Calculated properties

1. amorphous Si3N4 with 4.3 NH2 and 4.3 NH per nm², reaction N-H* + Hf(NMe2)4 → N-Hf(NMe2)3* + HNMe2 (Hf(NMe2)4 = tetrakis(dimethylamido)hafnium) at a full inhibitor layer of butylamine (bound by BuNH2 → C4H11N*; 1.7 per nm²), 1.16 nm² cell, gas at 10 Pa: transition-state theory on HSE06-D3(BJ)//r²SCAN+rVV10 (remark: not checked against measurements; its edge-sharing tetrahedra may be unusually reactive; one patch of a glass that a learned potential made; the reference layer relaxed to a lower form; the slab has a lower form; with estimated vibrations) Arrhenius activation energy of the reaction from the adsorbed state at 250 °C 0.42 eV, log10 of the surface reaction rate constant relative to the adsorbed state, k in s⁻¹, T = 250 °C 9.1, log10 of the rate constant of the reverse reaction in s⁻¹ at 250 °C 6.7, log10 of the reaction probability at 250 °C -3.8
2. gaseous SiH2Et2, name: diethylsilane: ωB97M-V//ωB97X-D3(BJ) (remark: not checked against measurements) VIE 10.23 eV, adiabatic ionisation energy 9.28 eV
3. interstitial nitrogen at the coincidence-lattice interface between Si-terminated NiSi2(111) and Si-terminated 3C-SiC(111), 1 solute per 1.13 nm², 9:13 surface unit cell match, twist angle 13.9°, SiC strain 2.9% and 2.9%: RPBE (remark: not checked against measurements; an idealized interface, with no sites tried inside the SiC) segregation energy of the most favorable segregation site, with respect to an interstitial site in bulk NiSi2 (negative for binding) -1.82 eV
4. unmodified (-111) face of monoclinic-phase HfO2, reaction Hf* + Hhfac(g) → Hf(hfac)* + H* (on O) at a top Hf atom (originally bonded to 6 O), cell area 1.31 nm²: RPBE//r²SCAN+rVV10 (remark: not checked against measurements) ligand uptake energy (negative = exothermic) -0.86 eV
5. N on O's site in a stack of monoclinic ZrO2(010) between TiN(001) electrodes with 5.5 more O per nm², 0.7 Å from the electrode's outer plane at interface 1, at a site bonded to 1 Ti + 2 Zr, 9.2×10¹³ per cm²: r²SCAN (remark: one site in one model; the defect moves or rebonds away from this site; includes another atom's leaving its site; includes a wider rearrangement of the stack; not checked against measurements) E^f at EF of the metal electrode, vs. N2 and O2 molecules 3.35 eV
6. amorphous InGaZnO4, In atom (bonded to 7 O; to 6 O without the defect; 2.57 Å from the defect) at interstitial H (charge -1; as a hydroxyl; nearest metals In at 2.6 Å, Zn at 2.6 Å, Ga at 2.7 Å, In at 2.7 Å and In at 2.7 Å): r²SCAN (remark: not checked against measurements; a learned potential made the glass; metals trap two of the electrons, and in HSE06 such forms are almost never as stable as charge +1; without the cell's charged background, about 0.2 eV higher per unit of positive charge; with the core hole its sign may differ) initial-state In 1s core-level binding energy shift relative to the In average in the defect-free film -0.18 eV, ΔEB(In 1s, initial state) with respect to the same site in the defect-free cell -0.15 eV
7. amorphous InGaZnO_x (In/Ga/Zn molar ratio 1/3/6), Zn atom (neighbours O at 1.90, 2.13, 2.15 and 2.41 Å; nearest metal Ga at 2.72 Å; 1.62 Å from the defect) at an O vacancy (charge +1; the missing O was bonded to 1 Ga and 2 Zn; nearest metals Zn at 1.6 Å, Ga at 1.8 Å, Zn at 2.4 Å, Zn at 2.6 Å and Ga at 2.8 Å): r²SCAN (remark: a learned potential made the glass; this form is never the stable one in HSE06) l = 0 component of the spin population in the atom's PAW augmentation sphere 0.044 electrons, on-site p spin magnetisation within the PAW radius 0.037 electrons, on-site d spin population (PAW sphere) 0.014 electrons
8. polar orthorhombic (Pca21) HfO2 with C on 6.25% of the cation sites, stress-free, one quasi-random Hf30C2O64 cell: LDA (remark: not checked against measurements) a lattice parameter 5.174 angstrom, lattice constant b 4.988 angstrom, lattice parameter c 4.999 angstrom
9. monoclinic HfZrO4 [No. 4], Mg replacing Hf (MgHf), ordered alloy, elemental reference states for all atomic chemical potentials: rev-vdW-DF2 with HSE06 band edges (remark: not checked against measurements) formation energy with the Fermi level at midgap 3.75 eV, thermodynamically stable charge state at EF = E_VBM + Eg/2 -2 e
10. Si-doped rocksalt AlN with Si on 18.8% of cation sites and charge-compensating cation vacancies on 6.25%, zero stress, one Al36Si9N48 special quasirandom structure (SQS): r²SCAN+rVV10 (remark: not checked against measurements) a lattice parameter 4.005 angstrom
11. gas-phase formation of Ta(NH2NH)F4 and HF from TaF5 and N2H4 by protonolysis: PBE0-D3(BJ)//ωB97X-D3(BJ) (remark: the same calculation in ωB97M-V missed its lab check on activation energies; the saddle lies below the separated products) singlet TS enthalpy relative to isolated reactants (T = 298 K) 8.8 kJ/mol
12. hexagonal Pd2Ge, after r2SCAN structural relaxation: r²SCAN + Boltzmann transport with a constant mean free path (remark: this method missed its lab check; the mean Hall coefficient's sign depends on the scattering that is assumed; the bands' parts of the mean Hall coefficient nearly cancel, so unequal scattering could change even its sign) 295 K ordinary Hall coeff. (low field, B along a, − for electrons, + for holes) 4.84 ×10⁻¹⁰ m³/C, RH (ordinary, B → 0, B ∥ c, T = 295 K, negative if electron-like) -2.85 ×10⁻¹⁰ m³/C, directional mean of the ordinary Hall coefficient for ωcτ ≪ 1 at 295 K (RH < 0 for electrons) 2.27 ×10⁻¹⁰ m³/C
13. W-doped InGaZnO4 (R3m, 11.1% of Ga sites substituted, 1.4×10²¹ cm⁻³), periodically doped crystal, Ga and Zn segregated by layer, neutral dopants in a Cs configuration, cell held at the pristine r2SCAN size and shape, no spin-orbit interaction: r²SCAN (remark: not checked against measurements; another form is close in energy, and other methods may prefer it) atom-projected weight of W at the conduction band edge EC 1.2 %, CBM spin splitting (minority − majority) 0.034 eV
14. SiH(NMe2)3 adsorbed on amorphous SiO2 with 4.1 Si-CH3 per nm², coverage 0.69 × 10¹⁴ cm⁻², molecular state: rev-vdW-DF2//r²SCAN+rVV10 (remark: not checked against measurements; one small patch, and a learned potential made the glass) adsorption energy (negative if bound) -0.62 eV
15. Cl-loss channel forming InHF⁻ in DEA to gaseous InHFCl: PBE0-D3(BJ)//ωB97X-D3(BJ) (remark: not checked against measurements) Eth (thermochemical, 0 K) 1.93 eV
16. nitrogen-doped 4H-SiC (P6_3mc) containing 3.0×10²¹ cm⁻³ of substitutional N_C (6.25% of that sublattice), charge-neutral periodic doping, quasicubic site bonded to 4 silicon atoms, cell fixed to the undoped r2SCAN lattice, dopant site symmetry 3m, no spin-orbit interaction: r²SCAN (remark: the same calculation in HSE06 missed its lab check; another form is close in energy, and other methods may prefer it) cc component of the optical mass tensor for undoped host bands rigidly filled to the same electron density 1.37 m_e, rigid-band optical mass m*_opt perpendicular to c of the undoped crystal at matched electron density 0.388 m_e